Ba3FeSb2O6 (space group P-3m1, no. 164); PBEsol (remark: not the ground state); mean density of states in a window of roughly ±0.4 eV centred on EF 0.433 states/eV per atom; electron spin polarization in an energy window around EF -52.80 %; isotropic shear modulus μ (Hill approximation) 37.32 GPa; Hill-averaged Young's modulus 97.45 GPa; C11 152.2 GPa; C12 63.26 GPa
PtSe (space group P42/m); GW (G0W0 from r2SCAN); calculated direct gap Eg,dir 0.779 eV